First-principles data

Compound & Space group & Case & Theory & Remark & Result & lab value \\
\hline
tetragonal TaNa3S4 & I-42m, tetragonal & - & HSE06 & - & calculated min. direct gap 4.033 eV; directionally averaged hole effective mass (harmonic mean) 3.152 m_e & - \\
rhombohedral ZnScInO4 & R3m, rhombohedral & +1% biaxial strain in the (0001) plane & r2SCAN & - & calculated min. direct gap 2.281 eV & - \\
Au2BrI & - & sheet & MS2 & - & calculated min. direct gap 1.014 eV & - \\
monoclinic Ti3Pb2O8 & C2/m, monoclinic & - & HLE16 & - & calculated min. direct gap 1.837 eV & - \\
wurtzite MgTe & P63mc & - & PBE0 & - & calculated min. direct gap 3.955 eV & band gap = 3.49 eV (β, wurtzite, direct) \\
orthorhombic Pb2SiO4 & Pmc21, orthorhombic & on the lattice of Pb2GeO4 & r2SCAN & - & calculated min. direct gap 2.115 eV & - \\
monoclinic Zr3Pb2O8 & C2/m, monoclinic & - & HSE06 & - & calculated min. direct gap 4.686 eV & - \\
monoclinic BeCd3S2Te2 & Pm, monoclinic & +0.75% biaxial strain in the (001) plane & HSE06 & - & calculated min. direct gap 1.286 eV; directionally averaged hole effective mass (harmonic mean) 0.314 m_e; total energy per atom referenced to zero strain 0.714 meV atom⁻¹; average in-plane stress (σxx + σyy)/2 (tensile > 0) 0.700 GPa & - \\
monoclinic Al4GaInSb4As2 & Cm, monoclinic & - & PBEsol & doubtful: the gap is so narrow that the bands may be crossed or inverted & calculated min. direct gap 0.097 eV & - \\
monoclinic ZnNaCsS2 & C2/c, monoclinic & +3% uniaxial strain along [100], other dimensions held & HSE06 & - & calculated min. direct gap 3.450 eV; directionally averaged hole effective mass (harmonic mean) 0.912 m_e; total energy per atom referenced to zero strain 2.368 meV atom⁻¹; σ_uniaxial (tensile > 0) 1.056 GPa & - \\
alpha-PbO2-type GeO2 & Pbcn, orthorhombic & -3% biaxial strain in the (010) plane & r2SCANh & - & calculated min. direct gap 4.231 eV & unstrained GeO2 (rutile, P42/mnm): band gap = 4.6 eV \\
orthorhombic LiCN & Pnma, orthorhombic & - & LDA & - & calculated min. direct gap 5.391 eV & - \\